Task: estimate the DFT (PBEsol) result for S at the C position in AlTi3C (R-3m, no. 166) (1-in-7 replacement).
Answer: DOS near EF (about ±0.4 eV) 0.790 states/eV per atom

Q: What does r2SCAN meta-GGA give for Se at the P position (site 2 of 4) in a sheet of SiP2 (silicon diphosphide) (1-in-32 replacement)?
A: The lattice parameter a is 3.478 Å, the b is 10.22 Å, the thickness t measured between outermost atomic centres is 5.565 Å, the average distance from the impurity site to the 3 nearest atoms is 2.390 Å and the relative change in area per atom is 0.537 %.